Simulation summary

Compound & Symmetry & System & Theory & Result \\
\hline
NbRhPtCu & I-4m2 & Pd substituting for Pt, 1 in 8 & DFT (r2SCAN) & lattice constant a 3.934 Å; lattice constant c 7.477 Å; mean distance from the doped site to its 12 nearest neighbours 2.735 Å; change in volume per atom -0.086 % \\
AlZnNO & Pmc2$_{1}$, no. 26 & As incorporated on the O sublattice (As$_{O}$), 1 in 8 & DFT (r2SCAN) & lattice constant a 3.156 Å; lattice constant b 5.635 Å; lattice constant c 5.213 Å; mean distance from the doped site to its 2 nearest neighbours 2.313 Å; change in volume per atom 5.079 % \\
Zn$_{2}$Sr$_{2}$P$_{3}$ & P$\bar{1}$, no. 2 & - & DFT (r2SCAN) & lattice constant a 4.149 Å; lattice constant b 8.213 Å; lattice constant c 9.635 Å \\
gallium(II) sulfide & R$\bar{3}$m, no. 166 & vanadium incorporated on the Ga sublattice, 1 in 14 & r2SCAN+D3(BJ) & lattice constant a 3.597 Å; lattice constant c 23.19 Å; mean distance from the doped site to its 4 nearest neighbours 2.369 Å; change in volume per atom 0.355 % \\